According to PBEsol on HSE06 geometries, interstitial H next to interstitial H in rutile TiO2 (P42/mnm) (charge +1, spin 1/2, about C1 symmetry, nucleus: Ti with 6 O at 1.87 to 2.03 Å, 2.87 Å from the atom with the most spin) (remark: hardly checked against measurements for such a metal; this charge is never the stable one; the orbital term is left out, and may be large) has an anisotropic HFCC b(⁴⁷Ti) in A∥ = A_iso + 2b of -1.50 MHz.